Simulation summary

1. P6/mmm La10Si8O3(10-10) on I-42d SiO2(100): r²SCAN+rVV10 interface dipole potential -1.29 eV
2. InAsO₃ (space group R3m), holes in the valence band: HSE06 + SOC Seebeck coefficient α for a doping density of 1e+18/cm³ at 600 K 842 uV/K, Seebeck coefficient α for a doping density of 1e+19/cm³ at 600 K 644 uV/K, Seebeck coefficient α for a doping density of 1e+20/cm³ at 600 K 446 uV/K, Seebeck coefficient α for a doping density of 1e+21/cm³ at 600 K 249 uV/K
3. SnO₅S (space group C2/c): r2SCAN Sn RMS displacement per axis at 0 K 0.033 Å, S RMS displacement per axis at 0 K 0.040 Å, O RMS displacement per axis at 0 K 0.062 Å
4. NbAgBaS₄ (space group P2₁/m): r²SCAN + SOC 900 K thermoelectric power (TEP) without doping 346 uV/K
5. In₂IrLa₃ (space group Cmmm): r2SCAN electric field gradient Vzz at Ir 22.8 ×10²¹ V/m², η of the EFG at Ir 0.52, absolute value of the nuclear quadrupole coupling constant of iridium 450 MHz, highest Ir NQR frequency 235 MHz
6. tetragonal arsenic pentoxide, point defect W_{As}, 4a position, fractional coordinates 0.1, 0.1, 0, equilibrated with the crystal's decomposition phases: r²SCAN with HSE06 band edges (remark: further charges may be stable) formation energy (EF = Eg/2) -0.02 eV
7. Rb2KIrF6 (space group C2/m), 193Ir Mössbauer spectrum: r2SCAN Ir quadrupole splitting 0.10 mm/s, electric field gradient Vzz at Ir 0.64 ×10²¹ V/m², η of the EFG at Ir 0.38
8. 6H SiC(0001)B/TlI(010) (Cmcm) heterojunction: r²SCAN+rVV10 with HSE06 band edges valence-band offset (SiC minus TlI) 0.24 eV, conduction-band offset (SiC minus TlI) 1.02 eV